* rhombohedral potassium rhodium fluoride (KRhF₆) [R3̄], at 5 GPa: DFT-PBEsol theoretical energy band gap 0.00 eV
* orthorhombic intermetallic TiZr₂Pt [Ama2], constrained to the TiNb₂Pt lattice: HISS theoretical energy band gap 0.00 eV
* orthorhombic perovskite bismuth indate [Pna2₁], +1% (010) biaxial strain: r2SCAN0 theoretical energy band gap 5.27 eV
* Sc2TeSe [R-3m]: DFT (r2SCAN) theoretical energy band gap 0.00 eV
* Ba2CuO3 [Immm], -0.75% biaxial strain in the (001) plane: hybrid DFT (HSE06) theoretical energy band gap 0.00 eV
* tetragonal intermetallic Pd₂CuAgSn₈ [I4/mmm]: DFT (r2SCAN) theoretical energy band gap 0.00 eV
* orthorhombic gallium aluminum antimonide (Ga₂AlSb₃) [C222₁]: hybrid DFT (HSE06) theoretical energy band gap 1.17 eV
* tetragonal intermetallic OsGa₃ [P4₂/mnm]: hybrid DFT (HSE06) theoretical energy band gap 1.18 eV